| Crystal | Space group | Case | Theory | Remark | Result |
|---|---|---|---|---|---|
| Ga1 N1 | - | lithium–manganese defect pair (Li(Ga)–Mn(Ga)), charge -2, spin 2, about Cs symmetry, nucleus: N with 1 Mn at 1.85 Å, 2 Ga at 1.89 Å and 1 Li at 2.16 Å, 1.85 Å from the atom with the most spin | r2SCAN on HSE06 geometries | in a test radical the isotropic part was over 25% off the all-electron value | isotropic ¹⁴N hfcc 0.89 MHz; axial part b of the ¹⁴N hyperfine interaction (A∥ = a_iso + 2b) -2.52 MHz |
| monoclinic HfO2 | P2_1/c | vacancy–hydrogen defect pair (V(O)–H(i)), on the O site with 3 Hf neighbours at a mean 2.08 Å, net spin 1 μB at charge +2 and 0 μB at charge +1, in a metastable form at charge +1 | HSE06 | one charge is never the lowest (negative U); the pair isn't bound at some charges; such values missed their lab check | Franck–Condon relaxation energy in charge state +2 after a vertical transition from charge state +1 1.08 eV; Huang–Rhys S of the final charge state +2 after a vertical transition at the geometry of charge state +1 36; effective harmonic phonon energy of the q = +2 potential energy curve in the +2/+1 configuration coordinate diagram 25 meV; Franck–Condon relaxation energy in charge state +1 after a vertical transition from charge state +2 1.00 eV; Huang–Rhys S of the final charge state +1 after a vertical transition at the geometry of charge state +2 34; effective harmonic phonon energy of the q = +1 potential energy curve in the +2/+1 configuration coordinate diagram 23 meV |
| cubic Y2O3 | - | nickel replacing yttrium, charge -2, spin 1/2, on the Y site with 6 O at a mean 2.28 Å, about C1 symmetry, nucleus: Ni with 3 O at 2.01 to 2.06 Å, part of the defect and with the most spin | DD-PBE0 on HSE06 geometries | - | spin-up minus spin-down electron count in the atom's Voronoi cell 1.024 electrons |
| α-cristobalite SiO2(101) slab with 4.9 single Si–OH groups per square nanometer of surface | - | reaction O-SiMe(OMe)2* + H2O → O-SiMe(OH)(OMe)* + MeOH (co-reactant's ligand exchange; following O-H* + SiMe(OMe)3 → O-SiMe(OMe)2* + MeOH; the grafted Si is bonded to one O of the surface), 1.63 nm² cell | transition-state theory on rev-vdW-DF2//r2SCAN+rVV10 | r2SCAN+rVV10 missed its lab check on barriers; a higher saddle may lie on the way | decadic logarithm of the unimolecular rate constant (s⁻¹) for reaction of the adsorbed complex at 300 °C 1.9; decadic logarithm of the unimolecular rate constant (s⁻¹) for reaction of the adsorbed complex at 400 °C 3.2 |
| (0001) face of wurtzite-structure ZnO after hydroxylation, carrying 5.6 OH bridges per nm² | - | C atom (in C3H7O; bonded to H, O and 2 C) of reacted iPrOH (split into C3H7O (on Zn) and H (on O)), coverage 0.92 per nm² | r2SCAN ΔSCF on r2SCAN+rVV10 geometries | the slab has an unscreened polarization field; the slab's own field lowers the top's lines by roughly 0.2 eV against the substrate's; other products may be lower | C 1s core-level binding energy (CLBE, from the surface's pre-adsorption vacuum level, aligned to one measured peak) 289.60 eV |
| gaseous Mn(NH2)(CO)3 | - | name: amidotricarbonylmanganese | G0W0@ωB97X-D3(BJ)//ωB97X-D3(BJ) | not checked against measurements | negative of the energy of occupied level 1 relative to vacuum, counted from the highest, degenerate levels grouped 8.3 eV; negative of the energy of occupied level 2 relative to vacuum, counted from the highest, degenerate levels grouped 8.7 eV; negative of the energy of occupied level 3 relative to vacuum, counted from the highest, degenerate levels grouped 8.7 eV; negative of the energy of occupied level 4 relative to vacuum, counted from the highest, degenerate levels grouped 9.7 eV; negative of the energy of occupied level 5 relative to vacuum, counted from the highest, degenerate levels grouped 13.1 eV; negative of the energy of occupied level 6 relative to vacuum, counted from the highest, degenerate levels grouped 14.6 eV |
| As on Si's site with added H near the interface of SiO2 on Si0.75Ge0.25(001) strained to Si | - | 3.5 Å into the Si0.75Ge0.25 from interface 1 | HISS | one site in one model; the passivant doesn't stay bonded at the defect; its depth differs with its charge; not checked against measurements | energy released on binding a free H atom with the Fermi level in the middle of the Si0.75Ge0.25 band gap 1.12 eV; binding energy relative to an isolated H atom with the Fermi level at the conduction band minimum of Si0.75Ge0.25 (positive = bound) 1.71 eV |
| N1 Zr1 | Fm-3m | in tension along [110], other stresses relaxed | r²SCAN | past the first instability in r2SCAN | energy relative to the unstrained structure at 37.5% tensile strain 906.1 meV per atom; energy relative to the unstrained structure at 40% tensile strain 982.3 meV per atom; energy relative to the unstrained structure at 42.5% tensile strain 1057.9 meV per atom; energy relative to the unstrained structure at 45% tensile strain 1132.2 meV per atom |
| 2H-WSe2 | P63/mmc | Cl on Se's site next to O on Se's site, 2H polytype, at the measured lattice, charge 0, Cs symmetry, local vibrational mode: the 4th highest of 4, in a phonon gap | r²SCAN | its lab check passed, but had no case like this | harmonic wavenumber 156 cm⁻¹; harmonic LVM wavenumber, ³⁷Cl replacing ³⁵Cl at the defect Cl atom 155 cm⁻¹ |
| polar o-ZrO2 co-doped with cation-site Al (6.25%) and anion-site Cl (3.12%) | - | stress-free, one quasi-random Zr30Al2O62Cl2 cell, single domain, axis 1 the long one and 3 along the polarization as counted from fluorite | PBEsol | not checked against measurements | C11 284 GPa; C22 351 GPa; C33 350 GPa; C23 117 GPa; C13 80 GPa; C12 112 GPa |
| amorphous Ga-Zn-O with Ga:Zn = 1:5 | - | Zn atom (bonded to 4 O at 1.94 to 2.06 Å) (the higher in coupling of 2 such), defect-free, quenched sample 3 | r2SCAN with semicore states | such values missed their lab check; a learned potential made the glass | ⁶⁷Zn NQCC (C_Q) 20.7 MHz |
| formation of SiF3(OCH2SiH3) and H2O from SiF3(CH2SiH3) and H2O2 in aqueous solution | - | undissociated molecules at 1 mol/L in pure water, no explicit solvent | r2SCAN-D4/SMD//B3LYP-D4 | checked against only a few measurements | G(products) − G(reactants) at 25 °C -286.9 kJ mol⁻¹ |
| hydroxylated monoclinic ZrO2(-111), with 4.5 bridging OH per nm² | - | surface O atom (bonded to H and Zr; accepting an H bond from O; 0.4 Å above the adsorbate-free surface's top heavy atom) beside intact adsorbed EtCOOH, coverage 0.75 per nm² | PBEsol ΔSCF on r2SCAN+rVV10 geometries | its lab check passed, but had no case like this; at best metastable, as a reacted form is lower; a bond of the surface opens | O 1s core-level binding energy (CLBE, from the surface's pre-adsorption vacuum level, aligned to one measured peak) 536.47 eV; O 1s binding energy shift relative to the substrate peak 1.64 eV |
| amorphous Ga-Zn-O with Ga:Zn = 5:1 | - | Zn atom (with a share of the trapped electrons; neighbours O at 1.95, 2.05 and 2.06 Å; nearest metal Ga at 2.46 Å; 4.11 Å from the defect) at interstitial H (charge -1; as a hydroxyl; nearest metals Ga at 2.4 Å, Ga at 2.5 Å, Zn at 2.8 Å, Ga at 2.9 Å and Ga at 3.0 Å) | LAK ΔSCF on r2SCAN geometries | not checked against measurements; a learned potential made the glass; metals trap two of the electrons; includes a lasting rearrangement of the glass; without the cell's charged background, about 0.2 eV higher per unit of positive charge | Zn 2p core-level shift (CLS) from the mean Zn binding energy in the pristine film -0.25 eV |
| ordered Hf0.5Zr0.5O2 | Pc | nitrogen–nitrogen defect pair (N(O)–N(O)), polar orthorhombic phase, Hf and Zr in alternate (001) planes, charge +3, spin 1/2, on the O site with 2 Hf and 1 Zr at a mean 2.11 Å and the O site with 2 Hf and 2 Zr at a mean 2.19 Å, about C1 symmetry, nucleus: Zr with 5 O at 1.97 to 2.20 Å and 2 N at 2.26 to 2.42 Å, 2.42 Å from the atom with the most spin | r2SCAN on HSE06 geometries | the isotropic part lacks core polarization; in a test radical the isotropic part was over 25% off the all-electron value | ⁹¹Zr anisotropic hyperfine coupling constant b (A∥ = a + 2b) -7.51 MHz |
| O-doped wurtzite AlN with O on 6.25% of anion sites and charge-compensating vacancies on 2.08% of cation sites | - | (0001) film at -3% biaxial strain, Al47N45O3 cell, lowest unconstrained path found for polarization reversal in 48 formula units | r2SCAN+rVV10 | - | volume per cation at the transition state 20.19 Å^3; (c/a)_TS 1.709; calculated band-gap energy (at the transition state) 4.05 eV |
| reaction Ru(EtCp)* + O* → Ru* + cyclo[C(CH2CH3)(O)CHCHCHCH]* on Ru(10-15) | - | - | harmonic transition-state theory on RPBE//rev-vdW-DF2 | an adsorbate's ring lies on the surface, and has nearly left its metal; the saddle is only one stage's, and another may be higher; the barrier may be far too high, as the path may not begin at the reactant's lowest pose; DFT didn't follow the whole path | log₁₀(k1/s⁻¹), forward step, per site with θ = 1 for each adsorbed reactant, T = 200 °C -13.4; log₁₀(k1/s⁻¹), forward step, per site with θ = 1 for each adsorbed reactant, T = 300 °C -8.8; log₁₀(k1/s⁻¹), forward step, per site with θ = 1 for each adsorbed reactant, T = 400 °C -5.6 |
| rutile SnO2 | P42/mnm | Ga on Sn's site next to Zn on Sn's site, charge -2, spin 1/2, about Cs symmetry, nucleus: Sn with 6 O at 2.05 to 2.09 Å, 3.63 Å from the atom with the most spin | HSE06 | - | spin-up minus spin-down electron count in the atom's Voronoi cell 0.000 electrons |
| In-Ga-Zn oxide (amorphous, 3:1:1 metal atomic ratio) | - | O atom (bonded to 2 In and 1 Zn; 3.23 Å from the defect) at an O vacancy holding one H (charge +1; as H on metal; the missing O was bonded to 2 In and 1 Ga; nearest metals Ga at 1.8 Å, In at 2.1 Å, In at 2.6 Å, In at 3.2 Å and In at 3.7 Å) | r²SCAN | such values missed their lab check; a learned potential made the glass; the sign means little, as η is near 1 | ¹⁷O quadrupolar coupling constant C_Q 5.10 MHz; EFG asymmetry parameter η 0.99 |
| the reaction MoCp2* → Mo(cyclo[CCHCHCHCH])(Cp)* + H* on Si-terminated hexagonal MoSi2(10-11) | - | - | optB88-vdW//rev-vdW-DF2 | the same calculation in rev-vdW-DF2 missed its lab check; the surface itself rearranges; a lower path, on which other bonds change too, may exist; a much lower path may exist | Ea from the adsorbed reactant 1.57 eV |
| CHCHO(ads) → CHCO(ads) + H(ads) on the Ir(100) surface | - | - | non-spin-polarized r2SCAN+rVV10//rev-vdW-DF2 in VASP | the same calculation in rev-vdW-DF2 missed its lab check; these minima needn't be the lowest | forward reaction barrier relative to the local minimum directly before the TS 0.110 eV; reverse activation barrier from the local minimum immediately after the transition state 0.813 eV |
| bare GaAs(110) | - | Ti atom (bonded to 4 N, and to As of the surface) of intact adsorbed Ti(NMe2)4, coverage 0.74 per nm² | r2SCAN ΔSCF on r2SCAN+rVV10 geometries | not checked against measurements; less sure for a transition metal in a compound | initial-state part of the Ti 2p3/2 shift (relative to Ti bonded to 4 N in gaseous Ti(NMe2)4) 2.59 eV |
| amorphous In-Ga-Zn oxide (In:Ga:Zn = 3:2:1) | - | O atom (bonded to 3 In; 3.04 Å from the defect) at an O vacancy holding one H (charge -1; as H on metal; the missing O was bonded to 2 In, 1 Ga and 1 Zn; nearest metals Ga at 2.1 Å, In at 2.1 Å, Zn at 2.5 Å, In at 2.5 Å and In at 3.6 Å) | HSE06 on r2SCAN geometries | such values missed their lab check; a learned potential made the glass; metals trap two of the electrons, and in HSE06 such forms are almost never as stable as charge +1; includes a lasting rearrangement of the glass | ¹⁷O quadrupolar coupling constant C_Q 4.02 MHz |
| amorphous In-Zn oxide (In:Zn = 1:5) | - | In atom (with a share of the trapped electrons; neighbours O at 2.11, 2.21, 2.21 and 2.57 Å; nearest metal Zn at 2.55 Å; 3.24 Å from the defect) at interstitial H (charge -1; as a hydroxyl; nearest metals Zn at 2.4 Å, Zn at 2.4 Å, Zn at 2.7 Å, Zn at 2.7 Å and Zn at 3.0 Å) | r²SCAN | such values missed their lab check, which had only other elements; a learned potential made the glass; it may ionize in a larger cell; metals trap two of the electrons, and in HSE06 such forms are almost never as stable as charge +1; includes a lasting rearrangement of the glass | C_Q (e²qQ/h) of ¹¹⁵In -311 MHz; EFG asymmetry parameter η 0.55 |